Calculated properties

When Ba3Si2N4 in Imma, No. 74 is calculated with r2SCAN meta-GGA, the color coordinate L* is 45, the a* is 7, the CIELAB yellow-blue coordinate b* is -3 and the C*ab is 8. When Al3AsTe3 in Cm, No. 8 is calculated with r2SCAN+rVV10, the bulk/shear modulus ratio is 1.65, the longitudinal wave velocity is 4.21 km s⁻¹, the transverse elastic wave velocity vt is 2.44 km s⁻¹, the vm is 2.71 km s⁻¹, the TD is 263 K and the κph,min is 0.54 W/m·K. We ran r2SCAN meta-GGA on Y2Mn5B4 in Fmmm, No. 69 and found that its avg. Bader charge (Y) is 1.66 e, its avg. Bader charge (Mn) is 0.26 e and its avg. Bader charge (B) is -1.15 e. When Ba2BeAs2 in Ibam, No. 72 is calculated with r2SCAN+rVV10, the bulk/shear modulus ratio is 1.84, the longitudinal wave velocity is 3.79 km s⁻¹, the transverse elastic wave velocity vt is 2.13 km s⁻¹, the vm is 2.37 km s⁻¹, the TD is 231 K and the κph,min is 0.48 W/m·K.